Computed values

Q: What does PBEsol ΔSCF on r2SCAN+rVV10 geometries give for a Cl atom (bonded to In; Cl-In 2.45 Å) of intact adsorbed InCl3 on amorphous Al2O3 with a surface OH density of 7.2 nm⁻² (adsorption density 0.90 nm⁻²) (remark: its lab check passed, but had no case like this; one small patch, and a learned potential made the glass; the surface is metastable, as it has a lower form; a bond of the surface opens)?
A: The core-level Cl 2p3/2 binding energy (from the vacuum level of the adsorbate-free surface, calibrated to one measured line) is 203.31 eV.

Q: What does HSE06 give for In migration by the interstitial mechanism in monoclinic HfO2 (P21/c) (path: the lowest for long-range travel within one plane, charge +3) (remark: a rival form or path lies close; not checked against measurements)?
A: The migration volume (positive if pressure raises the barrier) is 9.2 Å³, the slope of the migration barrier with tensile biaxial strain in the (001) plane is -8 meV/% and the slope of the migration barrier with tensile strain under uniaxial stress along [100] is -54 meV/%.

Task: estimate the PBE0-D3(BJ)//ωB97X-D3(BJ) result for gaseous BiO⁻ (triplet, anion of: bismuth monoxide) (remark: the singlet is spin-contaminated, so the true gap is probably about twice this).
Answer: electronic energy of the singlet relative to the triplet 0.23 eV

Task: estimate the optB86b-vdW result for a parallel bilayer of H-WTe2 on H-MoTe2 in AbA CaC stacking (stacking listed bottom to top, anions in uppercase, layers strained to a common in-plane lattice constant) (remark: not checked against measurements; sensitive to the choice of valence shells).
Answer: energy relative to AbA BcB stacking -2.43 meV per unit cell and interlayer spacing between the facing atomic planes 3.449 Å

Task: estimate the scalar-relativistic PBE0 result for an isolated pair of neutral Ne and Re atoms (lowest electronic state found, relative to the separate atoms) (remark: not checked against measurements; lacks spin-orbit coupling, which matters here).
Answer: interaction energy (1.5 Å apart) 9.850 eV, interaction energy (1.6 Å apart) 7.037 eV, interaction energy (1.8 Å apart) 3.351 eV, interaction energy (2 Å apart) 1.730 eV, interaction energy (2.2 Å apart) 0.953 eV and interaction energy (2.4 Å apart) 0.541 eV

Task: estimate the r2SCAN+rVV10 result for an unsupported 8-cation-layer Hf0.5Zr0.5O2 (011) slab cleaved from the monoclinic P21/c phase (alternating Hf/Zr layers, 2 substitution(s) of 2 F for one O per 38 Å² cell on each side) (remark: not checked against measurements).
Answer: mean bond length of F bound to 1 cation (at the surface) 1.89 Å, mean Bader charge of F bound to 1 cation (at the surface) -0.66 e, mean bond length of F bound to 2 cations (at the surface) 2.10 Å, mean Bader charge of F bound to 2 cations (at the surface) -0.74 e, mean bond length of F bound to 3 cations (at the surface) 2.25 Å and mean Bader charge of F bound to 3 cations (at the surface) -0.79 e

Q: What does LAK + a wind-force scattering model give for the migration of a substitutional Re impurity atom into a neighboring V_Ru in elemental ruthenium (P63/mmc, No. 194) (migration path of 2.7 Å, initial-to-final site vector (1, 1, 0) in crystal coordinates) (remark: the same calculation in r2SCAN missed its lab check; its sign is often wrong in transition metals)?
A: The electron-wind coefficient K, the wind's effective charge times the resistivity (negative if pushed along the electron flow) (current along the jump) is 194 μΩ cm.

Task: estimate the rev-vdW-DF2 result for the reaction 1/2 TiSi2(s) + SiH2I2(g) → 2 Si(s) + 1/2 TiI4(g) + H2(g) (remark: this method missed its lab check, putting depositions too far uphill).
Answer: electronic reaction energy -0.34 eV, reaction free energy with each gas at 1 bar (200 °C) -0.53 eV, reaction free energy with each gas at 1 bar (300 °C) -0.57 eV and reaction free energy with each gas at 1 bar (400 °C) -0.60 eV

Q: What does r2SCAN+rVV10 give for tetragonal-phase ZrO2 with space group P42/nmc (film constrained in plane to the (001) net of the polar phase, biaxially strained by +2%, in its own energetically favored orientation) (remark: the tetragonal cell is distorted, and is tetragonal only on average)?
A: The volume per cation site is 35.23 Å³ and the mean in-plane stress (positive if tensile) is 0.4 GPa.

Q: What does HSE06 give for Li on Ga's site next to O on N's site in wurtzite GaN (P63mc) (in its lowest form at each charge) (remark: not checked against measurements)?
A: The relaxation volume (charge 0) is 1.8 Å³, the slope of the formation energy with tensile biaxial strain in the (001) plane (charge 0) is -71 meV/%, the slope of the formation energy with tensile strain under uniaxial stress along [100] (charge 0, minimum over orientations) is -25 meV/% and the slope of the formation energy with tensile strain under uniaxial stress along [100] (charge 0, maximum over orientations) is -23 meV/%.

Q: What does r²SCAN give for an O atom (neighbours Ga at 1.82 Å (which has 3 O), In at 2.08 Å (5 O), In at 2.14 Å (6 O); 3.2 Å from the defect) at an O vacancy holding one H (charge 0; as H on metal; the missing O was bonded to 1 In, 1 Ga and 1 Zn; nearest metals Zn at 1.8 Å, Ga at 1.8 Å, In at 2.5 Å, Ga at 3.1 Å and Zn at 3.2 Å) in amorphous mixed oxide of indium, gallium and zinc in the atomic proportions 1:3:2 (remark: a learned potential made the glass; this form is never the stable one in HSE06)?
A: The net s spin on the atom (in its PAW sphere) is 0.005 electrons and the net p spin on the atom (in its PAW sphere) is 0.045 electrons.

Q: What does scalar-relativistic r2SCAN give for an isolated pair of neutral Ni and Y atoms (lowest electronic state found)?
A: The energy of the next electron configuration found above the lowest (0.9 Å apart) is 0.43 eV, the energy of the next electron configuration found above the lowest (1 Å apart) is 0.43 eV, the energy of the next electron configuration found above the lowest (1.1 Å apart) is 0.39 eV, the energy of the next electron configuration found above the lowest (1.2 Å apart) is 0.32 eV, the energy of the next electron configuration found above the lowest (1.3 Å apart) is 0.22 eV and the energy of the next electron configuration found above the lowest (1.4 Å apart) is 0.10 eV.

Task: estimate the HSE06 ΔSCF on r2SCAN geometries result for a Si_As-O_As pair in zincblende gallium monoarsenide (charge 0, atom: Ga with 1 Si at 2.34 Å and 2 As at 2.41 to 2.42 Å, 2.3 Å from the defect) (remark: such values missed their lab check, which had only other elements; one k-point can split like atoms by about 0.3 eV).
Answer: core-level Ga 2p binding-energy shift (relative to the perfect crystal) 0.18 eV

Q: What does r2SCAN+rVV10 give for ferroelectric HfO2 (space group Pca2_1) doped with lanthanum at 12.5% of the cation sites in clusters of neighboring atoms and compensated by vacancies at 3.12% of the oxygen sites (supercell of Hf28La4O62, σij = 0 for all components) (remark: not checked against measurements; the polar phase is strongly distorted)?
A: The lattice constant a is 5.248 Å, the lattice constant b is 5.114 Å and the lattice constant c is 5.166 Å.

Q: What does r2SCAN-D4//ωB97X-D3(BJ) give for the gas-phase reaction e + YCl2(NCO) → NCO⁺ + YCl2 + 2e (remark: not checked against measurements)?
A: The thermochemical threshold energy at 0 K is 16.95 eV.

Task: estimate the HISS result for a near-interfacial Si DB (three back bonds to C) with added F in a stack of SiO2 on (11-20)-face 4H-SiC (0.8 Å deep in the 4H-SiC, measured from interface 1) (remark: one site in one model; a lower structure may be missing; the same calculation in HSE06 missed its lab check).
Answer: transition level above valence band of 4H-SiC (+2/+1) 0.26 eV and transition level above valence band of 4H-SiC (+1/0) 0.83 eV

Q: What does r2SCAN with semicore states give for an O atom (bonded to 4 In at 2.14 to 2.28 Å) in amorphous In-Ga-Zn oxide (In:Ga:Zn = 10:1:1) (defect-free, quenched sample 4) (remark: such values missed their lab check; a learned potential made the glass)?
A: The quadrupole coupling C_Q of ¹⁷O is -2.27 MHz.

Q: What does ωB97M-V without VV10//ωB97X-D3(BJ) give for gaseous Sc(SH)3 (name: tris(sulfanyl)scandium) (remark: not checked against measurements)?
A: The mean static electronic polarizability is 15.5 Å³.

Q: What does r2SCAN+rVV10//rev-vdW-DF2 give for the formation of Al(CH3CH(CH2)CH3)(Me-amd)* and CH3CH(CH2)CH3* from the surface-bound amidinate complex Al(CH3CH(CH2)CH3)2(Me-amd) on the Al/Ni-terminated (110) facet of NiAl (Me-amd: N,N'-dimethylacetamidinate) (remark: the same calculation in rev-vdW-DF2 missed its lab check)?
A: The activation barrier from the adsorbed reactant is 0.27 eV and the energy of the transition state relative to the gas-phase reactant is -1.40 eV.

Task: estimate the ωB97X-D3(BJ) result for gaseous Mo(MeCp)2 (name: bis(methylcyclopentadienyl)molybdenum).
Answer: shortest Mo-C distance (center to ligand) 2.244 Å, longest Mo-C distance (center to ligand) 2.341 Å and MeCp-Mo-MeCp angle 179 degrees

Task: estimate the optB88-vdW//rev-vdW-DF2 result for CH2NH2* → CH2NH* + H* on Ru/Si-terminated RuSi(110) with the CsCl structure (remark: the same calculation in rev-vdW-DF2 missed its lab check).
Answer: activation barrier from the adsorbed reactant 1.26 eV

Task: estimate the ωB97M(2)//PBE0-D3(BJ) result for the gas-phase reaction CH3CH2OH → CH2OH + CH3 (remark: not checked against measurements).
Answer: reaction enthalpy at 298 K 368.2 kJ/mol

Q: What does HSE06 give for Nb on Mo's site beside an adatom of H in free-standing monolayer 2H-MoSe2 (remark: a charge is only barely stable)?
A: The most stable charge with Fermi level in mid gap is 0.00 e, the highest stable charge is 0.00 e and the lowest stable charge is -1 e.

Q: What does r²SCAN give for an H atom (neighbours Zn at 1.73 Å (which has 3 O), In at 1.95 Å (4 O), In at 2.28 Å (5 O); nearest O at 2.87 and 2.89 Å) at an O vacancy holding one H (charge -1; as H on metal; the missing O was bonded to 3 In and 1 Zn; nearest metals Zn at 1.9 Å, In at 2.2 Å, In at 2.2 Å, In at 2.8 Å and Zn at 3.5 Å) in amorphous mixed oxide of indium, gallium and zinc in the atomic proportions 2:1:1 (remark: such values missed their lab check, which had only other elements; a learned potential made the glass; it may ionize in a larger cell; metals trap two of the electrons, and in HSE06 such forms are almost never as stable as charge +1)?
A: The quadrupole coupling C_Q of ²H is 0.040 MHz and the field-gradient asymmetry η is 0.64.

Task: estimate the PBEsol ΔSCF on r2SCAN+rVV10 geometries result for a C atom (bonded to 2 H, C and Ga, and to Ti of the surface) of intact adsorbed GaEt3 on clean (001)-oriented C54 TiSi2 surface (adsorption density 0.64 nm⁻²) (remark: its lab check passed, but had no case like this; the thin slab distorts; the surface is metastable, as it has a lower form; at best metastable, as a reacted form is lower).
Answer: core-level C 1s binding energy (from the Fermi level, calibrated to one measured line) 284.20 eV

Q: What does HSE06-D3(BJ)//r2SCAN+rVV10 give for the etch step (*Ge)SiCl3 → *GeCl + SiCl2(g) (SiCl2 leaving; once the site has reacted with 2 Cl2) on Si0.5Ge0.5(100)(2×1) with two Cl per dimer (one on each atom) (at the Si that starts bonded to Cl at 2.07, Cl at 2.07, Cl at 2.08, Cl at 2.69 and Ge at 2.55 Å, whose 2.07 Å bond breaks, whose 2.55 Å bond breaks, 1.22 nm² cell) (remark: includes the strain of a crowded layer; its k-points omit Γ, so the gap may be too wide; may include the relief of strain in an etched pit; one random arrangement of the alloy; other bonds change too)?
A: The calculated gap of the thin slab with its surface states (after the step, with any gaseous product gone) is 1.97 eV, the highest occupied level of the slab (after the step, with any gaseous product gone, relative to vacuum) is -6.76 eV and the lowest unoccupied level of the slab (after the step, with any gaseous product gone, relative to vacuum) is -4.80 eV.

Task: estimate the transition-state theory with Eckart tunneling on PBE0-D3(BJ)//ωB97X-D3(BJ) result for the gas-phase reaction Al(CH3CH(CH3)O)(CH3)2 + B(OH)(OSiH3)2 → Al(OB(OSiH3)2)(CH3CH(CH3)O)(CH3) + CH4 (second reactant: a molecular model of boron's hydroxyl; surface modeled: silica) (remark: not checked against measurements; overstated, as the saddle lies below the reactants).
Answer: log10 of the rate constant in cm³ molecule⁻¹ s⁻¹ (100 °C, high-pressure limit) -15.2, log10 of the rate constant in cm³ molecule⁻¹ s⁻¹ (200 °C, high-pressure limit) -15.6, log10 of the rate constant in cm³ molecule⁻¹ s⁻¹ (300 °C, high-pressure limit) -15.9 and log10 of the rate constant in cm³ molecule⁻¹ s⁻¹ (400 °C, high-pressure limit) -16.0

Q: What does transition-state theory on optB88-vdW//r2SCAN+rVV10 give for the reaction O-H* + Hf(MeCp)2Me(OMe) → O-Hf(MeCp)2(OMe)* + CH4 (Hf(MeCp)2Me(OMe) = methoxo(methyl)bis(methylcyclopentadienyl)hafnium) at a full inhibitor layer of bis(dimethylamino)dimethylsilane (bound by SiMe2(NMe2)2 + H* → SiC4H12N* + C2H7N; 2.1 per nm²) on OH-terminated amorphous SiO2 (4.1 OH nm⁻²) (cell footprint 1.45 nm², gas pressure set to 10 Pa) (remark: not checked against measurements; one patch of a glass that a learned potential made; the slab has a lower form; with estimated vibrations)?
A: The log10 of the net rate per site in s⁻¹, ignoring competing reactions (150 °C) is -6.0, the log10 of the net rate per site in s⁻¹, ignoring competing reactions (250 °C) is -5.2 and the log10 of the net rate per site in s⁻¹, ignoring competing reactions (350 °C) is -4.7.

Task: estimate the r²SCAN result for oxygen interstitial defect in amorphous In-Ga-Zn oxide of metal composition In:Ga:Zn = 4:2:3 (charge 0, as a peroxide ion, with O bonded to Ga at 1.96 Å, Zn at 2.07 Å, and O bonded to Zn at 2.19 Å, In at 2.29 Å, In at 2.37 Å) (remark: a learned potential made the glass).
Answer: O-O bond length 1.467 Å, highest harmonic wavenumber of the defect's atoms, with the host held 912 cm-1 and mean Bader charge of that O -0.71 e

Q: What does scalar-relativistic r2SCAN give for an isolated neutral Ca–Ti atom pair (lowest-energy state found, separate α and β spatial orbitals)?
A: The expectation value of S² (0.2 Å apart) is 0.00, the expectation value of S² (0.25 Å apart) is 2.02, the expectation value of S² (0.3 Å apart) is 2.01, the expectation value of S² (0.35 Å apart) is 2.01, the expectation value of S² (0.4 Å apart) is 0.00 and the expectation value of S² (0.45 Å apart) is 0.00.

Task: estimate the ωB97M-V//r2SCAN+rVV10 result for HfCl4 adsorbed on hydroxylated wurtzite ZnO(10-10), with 3.0 terminal OH, 3.0 bridging OH and 3.0 H2O per nm² (coverage 0.75 per nm², intact) (remark: not checked against measurements; a bond of the surface opens).
Answer: adsorption energy (negative if bound) -2.52 eV

Q: What does HSE06+rVV10 on r2SCAN+rVV10 geometries give for one Sb atom on free-standing pristine monolayer h-BN (remark: the same calculation in r2SCAN+rVV10 missed its lab check)?
A: The binding energy (at its deepest site, against the free atom, positive if bound) is 0.17 eV and the energy relative to the free atom (at the transition state for passing through) is 9.93 eV.